Calculated properties

1. the reaction Mo((CH3)3CN)* → Mo* + (CH3)3CN* on Mo(110): rev-vdW-DF2 (remark: this method missed its lab check; a bond is so stretched that an adsorbate may be little more than its pieces; a ligand is bound by another atom than usual; the saddle has no imaginary mode on a rigid slab; the barrier may be far too high, as the path may not begin at the reactant's lowest pose) activation barrier relative to the adsorbed reactant 0.59 eV
2. a free-standing (100) film of 8 cation layers cut from tetragonal (P42/nmc) HfO2, indexed on a 3.6 × 3.6 × 5.2 Å cell, with 1 × (O added as a peroxide) on each face per 37 Å² cell: r2SCAN+rVV10 (remark: not checked against measurements; it may have no barrier to the lower form; only metastable) avg. bond length of surface O (CN = 2) 1.99 Å, avg. Bader charge of surface O (CN = 2) -1.25 e, avg. bond length of surface O (CN = 3) 2.11 Å, avg. Bader charge of surface O (CN = 3) -1.30 e, mean bond length of peroxide O bound to 2 cations (at the surface) 2.19 Å, mean Bader charge of peroxide O bound to 2 cations (at the surface) -0.68 e
3. Ir(111) surface with a 1/4 ML (2×2) oxygen overlayer in fcc hollow sites, Si atom (in ClHSi; bonded to H and Cl, and to O and Ir of the surface) of reacted SiH2Cl2 (split into ClHSi (on Ir and O), OH (with O from the slab, with no bond to the surface) and Cl (on Ir)), surface coverage 0.98 nm⁻²: RPBE ΔSCF on r2SCAN+rVV10 geometries (remark: not checked against measurements; other products may be lower) binding-energy shift ΔE$_{B}$ of the Si 2p3/2 level from that of Si bound to 2 H and 2 Cl in gaseous SiH$_{2}$Cl$_{2}$ after addition of the adsorbate-free surface's work function φ -2.81 eV
4. gaseous LaHCl2⁻, doublet, anion of: dichlorohydridolanthanum: ωB97X-D3(BJ) ZPE correction 0.147 eV
5. dinickel silicide (Pnma), free-standing [010] NW (diameter 0.57 nm), 9 atoms/cell, cell formula Ni$_{6}$Si$_{3}$, 300 K, I ∥ wire axis: PBEsol on rescaled r2SCAN geometries (remark: not checked against measurements) G$_{ball}$ 2.52 G₀, area-specific ballistic conductance G$_{bal}$/A 0.756 ×10¹⁵ S/m², ballistic conductance per area normalized to the bulk value 1.14, bulk-normalized conductivity (CRTA, same τ as bulk) 0.762
6. gaseous MeNH2, name: methylamine: ωB97M-V//ωB97X-D3(BJ) N 2p character of the vertically ionized orbital 77 %, H 1s character of the vertically ionized orbital 12 %, N 2s character of the vertically ionized orbital 6 %, r$_{rms}$ of the orbital vacated on vertical ionisation 1.3 Å
7. Lu-substituted polar orthorhombic Hf$_{0.5}$Zr$_{0.5}$O$_{2}$ with Lu on 18.8% of cation sites and 4.69% of the O sites vacant to compensate it, mechanically free, single Hf$_{13}$Zr$_{13}$Lu$_{6}$O$_{61}$ SQS, monodomain, long axis as 1, polarization as 3, sign of P taken from the fluorite reference: r2SCAN+rVV10 (remark: not checked against measurements; the polar phase is strongly distorted) piezoelectric tensor component e$_{33}$ -0.45 C/m2, piezoelectric tensor component e$_{31}$ 0.10 C/m2, piezoelectric tensor component e$_{32}$ -0.64 C/m2, piezoelectric tensor component e$_{15}$ 0.21 C/m2, piezoelectric tensor component e$_{24}$ 0.77 C/m2
8. the gas-phase ion-pair formation e⁻ + SnClBr2 → SnClBr⁺ + Br⁻ + e⁻: PBE0-D3(BJ)//ωB97X-D3(BJ) (remark: not checked against measurements) thermochemical reaction threshold ΔE(0 K) 7.83 eV
9. diamond cubic elemental silicon (Fd-3m), Ta$_{i}$, charge +2, spin 3/2, about Td symmetry, nucleus: Si with 4 Si at 2.35 to 2.36 Å, 4.54 Å from the atom with the most spin, mean of 12 alike: PBEsol on HSE06 geometries (remark: sensitive to the k-mesh; the isotropic part lacks core polarization) ²⁹Si isotropic hf coupling (A$_{xx}$ + A$_{yy}$ + A$_{zz}$)/3 -3.62 MHz, anisotropic HF interaction constant b for ²⁹Si (defined by A∥ = a + 2b) 0.21 MHz
10. gas-phase reaction Ir(MeCp)(cod) → Ir(cod) + MeCp, cod: 1,5-cyclooctadiene: a collision-limit estimate on CCSD(T)//PBE0-D3(BJ) (remark: not checked against measurements) maximum possible log10 k∞ at 200 °C, k∞ in s⁻¹ -32.0, maximum possible log10 k∞ at 300 °C, k∞ in s⁻¹ -22.7, maximum possible log10 k∞ at 400 °C, k∞ in s⁻¹ -16.2
11. TiI4 + AlCl2 → AlCl2I + TiI3 reaction with all species adsorbed on Al-terminated Al3Ti(110): harmonic transition-state theory on rev-vdW-DF2 (remark: this method missed its lab check on barriers) log10 of the forward rate coefficient in s⁻¹ per surface site at 200 °C, for unit coverages of the reactants 10.0, log10 of the forward rate coefficient in s⁻¹ per surface site at 300 °C, for unit coverages of the reactants 10.3, log10 of the forward rate coefficient in s⁻¹ per surface site at 400 °C, for unit coverages of the reactants 10.6, 300 °C reverse rate constant per site at unit coverages, log10(k/s⁻¹) 9.0
12. gas-phase reaction TiCp2Me2 + H2 → TiCp2HMe + CH4: transition-state theory on ωB97M-V (remark: not checked against measurements) log10 of the pseudo-first-order rate constant in s⁻¹ at 100 Pa of co-reactant and 200 °C -8.0, log10 of the pseudo-first-order rate constant in s⁻¹ at 100 Pa of co-reactant and 300 °C -6.0, log10 of the pseudo-first-order rate constant in s⁻¹ at 100 Pa of co-reactant and 400 °C -4.7
13. the reaction BH2N(C(CH3)(NCH(CH3)2))(CH(CH3)2)* → iPr-amd* + BH2* on Cu(111), iPr-amd: N,N'-diisopropylacetamidinate: harmonic transition-state theory on RPBE//rev-vdW-DF2 300 °C reverse rate constant per site at unit coverages, log10(k/s⁻¹) 9.0, reactive sticking coefficient at 300 °C (log10) -26.9
14. stack of MoS2, MoS2 and WS2 (bottom to top) in AbA CaC BcB stacking, bottom-up stacking notation, uppercase anions, strained into a commensurate 1×1 cell: r2SCAN+rVV10 (remark: not checked against measurements) vertical distance between the adjacent surface atomic planes of layers 1 and 2, counted from the bottom 3.103 Å, vertical distance between the adjacent surface atomic planes of layers 2 and 3, counted from the bottom 3.117 Å
15. isolated neutral C–La diatomic system, lowest electronic state found, relative to the separated-atom limit: scalar-relativistic r2SCAN (remark: not checked against measurements) two-body interaction energy at 0.15 Å separation 10990.8 eV, two-body interaction energy at 0.2 Å separation 6298.3 eV, two-body interaction energy at 0.25 Å separation 3880.6 eV, two-body interaction energy at 0.3 Å separation 2553.7 eV, two-body interaction energy at 0.35 Å separation 1775.0 eV, two-body interaction energy at 0.4 Å separation 1276.1 eV
16. free-standing GeO$_{2}$(001) (α-PbO$_{2}$-type parent phase, Pbcn, No. 60, thickness of 8 cation layers), clean slab, indexed to a 4.3 × 5.3 × 4.8 Å bulk cell: one-shot HSE06 on r2SCAN+rVV10 orbitals and geometries (remark: this method missed its lab check; the k-mesh can miss a band edge) ionization energy from the bulk VBM averaged over both surfaces 8.96 eV
17. β-trisilicon tetranitride, Ge$_{Si}$–V$_{N}$, N site surrounded by 3 Si atoms averaging 1.74 Å away, m$_{tot}$(q = -2) = 1 μB, m$_{tot}$(q = -3) = 0 μB, q = -3 not in its ground-state configuration: DD-r2SCAN (remark: such values missed their lab check) reorganization energy in charge state -2, from the optimized geometry of charge state -3 1.11 eV, Huang–Rhys factor in charge state -2, starting from the geometry of charge state -3 25, effective phonon energy at charge -2, -2/-3 configuration coordinate 38 meV, reorganization energy in charge state -3, from the optimized geometry of charge state -2 1.02 eV, Huang–Rhys factor in charge state -3, starting from the geometry of charge state -2 26, effective phonon energy at charge -3, -2/-3 configuration coordinate 33 meV
18. incoming F atom adsorbed on Rh(111) with 9.9 AlF per nm² already on the surface, supercell area of 1.01 nm²: optB88-vdW//rev-vdW-DF2 (remark: the same calculation in rev-vdW-DF2 missed its lab check on clean surfaces; the layer rearranges into a higher form than its reference, and a lower one may exist) adsorption energy E$_{ads}$ (negative = bound) -2.33 eV, adsorption energy penalty vs. the clean surface (positive = weaker binding) 1.41 eV
19. amorphous indium gallium zinc oxide with an atomic ratio of In:Ga:Zn = 5:1:6, O atom (bonded to 2 In and 1 Ga; 3.64 Å from the defect) at an O vacancy holding one H (charge +1; as H on metal; the missing O was bonded to 4 In; nearest metals In at 1.9 Å, In at 2.3 Å, In at 2.3 Å, In at 2.4 Å and In at 3.8 Å): r2SCAN (remark: not checked against measurements; a learned potential made the glass; without the cell's charged background, about 0.2 eV higher per unit of positive charge; with the core hole its sign may differ) initial-state chemical shift of the O 1s binding energy from its mean in the defect-free film -0.05 eV, initial-state O 1s core-level binding energy shift relative to the same atom in the defect-free structure -0.25 eV
20. hydroxylated rutile SnO2(110), with 4.7 terminal OH and 4.7 bridging OH per nm², Cl atom (in Cl3Hf; bonded to Hf; accepting an H bond from O; one of 3 alike) of the adsorbed product of the step O-H* + HfCl4 → O-HfCl3* + HCl, surface coverage 0.78 nm⁻²: PBEsol ΔSCF on r2SCAN+rVV10 geometries (remark: not checked against measurements; the product may have lower forms) ΔBE(Cl 2p3/2) vs. Cl bonded to Hf in HfCl$_{4}$(g) -2.38 eV
21. gas-phase dissociative electron attachment e⁻ + EtPO3H2 → CH3CHP(O)(OH)2⁻ + H, parent molecule: ethylphosphonic acid: B2GP-PLYP-D3(BJ)//ωB97X-D3(BJ) (remark: not checked against measurements) thermochemical reaction threshold ΔE(0 K) 2.65 eV
22. first transition state in the aqueous cleavage of the Si-C bond of Si(OH)3-CH3 (a cluster model of a low-k organosilicate) by HF2⁻, 3 further explicit waters, etchant at 1 mol/L, associative path; at this point: Si-F forms: ωB97M-V/SMD//B3LYP-D4 Si-C Wiberg bond order (bond to the leaving group) 0.79, charge of the central Si in Knizia's intrinsic atomic orbital scheme 1.81 e, IAO-derived partial atomic charge on the C being displaced -0.93 e, forming-bond Si–F Wiberg index 0.19
23. α-gallium mononitride, O$_{N}$–V$_{N}$, charge 0, atom: N with 4 Ga at 1.93 to 1.97 Å, 3.2 Å from the defect: HSE06 ΔSCF on r2SCAN geometries (remark: such values missed their lab check) change in nitrogen 1s binding energy from its perfect-crystal value -0.31 eV
24. gas-phase dissociative electron attachment e⁻ + NbF4(NHMe) → NbF3(NHMe) + F⁻: r2SCAN-D4//ωB97X-D3(BJ) (remark: not checked against measurements) thermochemical reaction threshold ΔE(0 K) 2.30 eV
25. removal of one chlorine atom from an isolated MoOCl$_{2}$ molecule to leave MoOCl: B2GP-PLYP-D3(BJ)//ωB97X-D3(BJ) (remark: not checked against measurements) D_0 4.44 eV
26. titanium disilicide (Fddd), N interstitial migration, slowest direction [001], axes chosen so that a < b < c: PBEsol + harmonic transition-state theory on rescaled r2SCAN geometries and vibrations (remark: not checked against measurements) log10 of the diffusion coefficient in m²/s at 100 °C -18.1, log10 of the diffusion coefficient in m²/s at 400 °C -13.0, log10 of the diffusion coefficient in m²/s at 800 °C -10.6, Arrhenius activation energy E$_{a}$ of diffusion at 400 °C 0.85 eV, base-10 logarithm of the Arrhenius prefactor for diffusion in m²/s at 400 °C -6.6
27. non-crystalline Ga-Zn oxide of metal composition Ga:Zn = 2:1, Ga atom (neighbours O at 1.89, 1.91 and 1.93 Å; nearest metal Zn at 2.81 Å; 2.07 Å from the defect) with the most spin in its sphere at an O vacancy holding one H (charge 0; as H on metal; the missing O was bonded to 2 Ga and 1 Zn; nearest metals Ga at 1.7 Å, Ga at 2.1 Å, Zn at 2.2 Å, Ga at 3.1 Å and Ga at 3.3 Å): HSE06 on r2SCAN geometries (remark: not checked against measurements; a learned potential made the glass; it may ionize in a larger cell; this method's Ga and In couplings were 30 to 70% too small in two measured radicals; the isotropic part lacks core polarization; this form is never the stable one in HSE06) A$_{iso}$(⁶⁹Ga) 3502 MHz, ⁶⁹Ga hyperfine tensor principal component with the smallest absolute value 3438 MHz, intermediate-magnitude principal value of the ⁶⁹Ga hyperfine tensor 3439 MHz, largest-magnitude principal component of the gallium-69 hyperfine interaction 3630 MHz
28. the aqueous cleavage of the Sn-O bond of Sn(OH)3-OSn(OH)3 (a cluster model of SnO2) by F⁻, 6 further explicit waters, etchant at 1 mol/L, a path on which the metal first binds the new group: ωB97M-V/C-PCM//B3LYP-D4 (remark: this method missed its lab check; rough, as its top isn't a saddle; a lower path may exist; the metal has fewer neighbors than in many solids, so may react far more easily than its film; the metal may hold too few waters; ωB97M-V's barriers on metals are below measured ones; forms with a further bridge, which can be much lower, were left out) Gibbs energy of activation at 25 °C taken as the largest increase from the reactants or any preceding minimum 92.5 kJ mol⁻¹, log₁₀(k$_{TST}$/s⁻¹) per bond (25 °C, [etchant] = 1 M) -3.4
29. gaseous In(HCOO)F2: ωB97X-D3(BJ) permanent electric dipole moment (μ) 3.14 D
30. amorphous In-Ga-Zn oxide (In:Ga:Zn = 2:1:3), O atom (bonded to 3 In; to 3 In and 1 Zn without the defect; 3.37 Å from the defect) at an O vacancy holding one H (charge -1; as H on metal; the missing O was bonded to 1 In, 2 Ga and 1 Zn; nearest metals Ga at 1.3 Å, In at 1.7 Å, Zn at 2.7 Å, Ga at 3.1 Å and Zn at 3.3 Å): r2SCAN (remark: such values missed their lab check; a learned potential made the glass; metals trap two of the electrons, and in HSE06 such forms are almost never as stable as charge +1) ¹⁷O quadrupole coupling constant (C_Q) 3.33 MHz, quadrupolar asymmetry parameter η$_{Q}$ 0.11
31. aluminum (110) surface, bare before adsorption, with 17.8 × 10¹⁴ N atoms/cm² adsorbed, reaction 1/2 N2(g) → N(surface), 0.90 nm² supercell: rev-vdW-DF2//r2SCAN+rVV10 (remark: r2SCAN+rVV10 missed its lab check; a rebuilt layer, which a real surface needn't reach) mean energy change of the reaction on going from zero to this coverage -2.27 eV, avg. reaction energy, initial coverage 13.3 nm⁻², final coverage as stated -2.49 eV
32. otherwise H-covered Si(001)-2×1, reaction Si2H6(g) → SiH3* + SiH3* (dissociative adsorption; SiH3 goes to the Ge atom and SiH3 to the Si atom) at neighbouring atoms of two dimers in one row (bare Si and bare Ge), 2.36 nm² cell: transition-state theory on HSE06-D3(BJ)//r2SCAN+rVV10 (remark: r2SCAN+rVV10 missed its lab check on barriers) log10 r (r in s⁻¹ per free site), from the gas phase at 1 Torr and 400 °C 3.3, log10 r (r in s⁻¹ per free site), from the gas phase at 1 Torr and 600 °C 3.0, log10 r (r in s⁻¹ per free site), from the gas phase at 1 Torr and 800 °C 2.8, log10 r (r in s⁻¹ per free site), from the gas phase at 1 Torr and 1000 °C 2.7, log10 of the rate constant in s⁻¹ from the adsorbed state at 400 °C 9.2, log10 of the rate constant in s⁻¹ from the adsorbed state at 600 °C 9.9